First-principles data

Cd1 In2 O6 Zn2 in R3m, -3% biaxial strain in the (11-20) plane
functional: HSE06
c: 41.88 Å
mass per unit volume: 6.546 g/cc
average nearest-neighbor distance: 2.016 Å
shortest O–X distance (X in the first shell): 1.914 Å
first-shell O bond distance (max.): 2.161 Å
lattice strain perpendicular to the (11-20) planes: 3.545 %

C1 Ge3 Pb1 Si3 in Pmm2, +3.6% biaxial strain in the (100) plane, other dimensions held
functional: GFN1-xTB (tight binding)
lowest Γ-point phonon frequency excluding acoustic modes (imaginary reported as negative): 59.46 cm-1

C7 Ge5 Ti2 in R3m, -2.4% biaxial strain in the (0001) plane
functional: PET-OMat-S (machine-learned potential)
E(ε) − E(0): 17.60 meV atom⁻¹
average in-plane stress (σ_xx + σ_yy)/2 (tensile > 0): -9.909 GPa

ordered PbSe0.5S0.25Te0.25 in Cm, +1% uniaxial strain along [001]
functional: PET-MAD-S 1.6 (machine-learned potential)
average volume per atom: 30 Å^3/atom

GaMoO4F in P4/nmm, at 4 GPa
functional: HSE06
ΔV/V_0: -3.641 %

ordered In2S0.5Se1.5Te in R3m
functional: r2SCAN+D3(BJ)
density of electronic states g(E) within roughly 0.2 eV on either side of the Fermi level: 0.158 states/eV per atom

C1 Mo2 in P-3m1, -1.5% biaxial strain in the (10-10) plane
functional: HSE06
calculated energy band gap: 0.0 eV
experiment: unstrained MoC0.5 (alloy, β, hexagonal, P63/mmc): band gap 0 eV (a metal, no gap)

C2GeSi9 in P3m1
functional: WC
density of electronic states g(E) within roughly 0.4 eV on either side of the Fermi level: 0.124 states/eV per atom

Al1 C1 Ta1 Zr1 in P6_3mc
functional: HSE06
formation energy per atom: -0.7 eV per atom

Sn2ZrS3Te3 in P3m1
functional: rVV10
remark: without LO-TO splitting
ω_max(Γ): 289 cm-1

Mg2Zn2S3Te in Amm2, at 3 GPa
functional: HSE06
lowest Γ-point phonon frequency excluding acoustic modes (imaginary reported as negative): 48.44 cm-1

CaAl2Si2 in P63/mmc
functional: r2SCAN
density of electronic states g(E) within roughly 0.2 eV on either side of the Fermi level: 0.145 states/eV per atom